Calculated properties

GaBO2S (No. 46), (0 1 0) facet, t_film = 18.0 Å by DFT-PBEsol → mean distance to the nearest neighbour 1.660 Å, distance between the film's outermost nuclei 16.71 Å, shortest distance between two atoms 1.360 Å